| compound | space group | system | functional | remark | result |
|---|---|---|---|---|---|
| TiTaSi2 (titanium tantalum silicide) | R-3m | (11-20)-oriented surface, slab thickness = 7.2 Å | r²SCAN | - | vacuum work function 4.61 eV |
| zinc tin diarsenide | R3m | point defect C_As (next to 1 Sn and 3 Zn), 1 out of 14 | PET-OMat-S (machine-learned potential) | - | energy of substitution 2.86 eV |
| distrontium copper trioxide (100) surface | Immm | slab thickness = 3.6 Å | BLYP | - | vacuum work function 0.28 eV |
| Fe3Ge2 (iron germanide) | P-6m2 | - | PET-OMat-S (machine-learned potential) | - | atomic volume 13.7 A^3/atom |
| ZrTiVN3 (zirconium titanium vanadium nitride) | P-3m1 | - | WC | - | density of electronic states g(E) within roughly 0.4 eV on either side of the Fermi level 0.546 states/eV per atom |
| L10 NiPt (110) surface | P4/mmm | slab thickness = 5.8 Å | GGA-PBE | doubtful | density of electronic states g(E) within roughly 0.2 eV on either side of the Fermi level 1.725 states/eV per atom |
| SSeSn | P63mc | point defect S_i^{0}, (0001) biaxial strain ε = +1.6% (indexed on the ordered crystal's axes), 24 atoms per cell, elemental reference states | LDA | doubtful: it includes the strain energy of another functional's geometry | formation energy 0.55 eV |
| ordered Hg0.4Zn0.6S | R3m | - | rVV10 | doubtful: it includes the strain energy of another functional's geometry | formation enthalpy -0.55 eV/atom |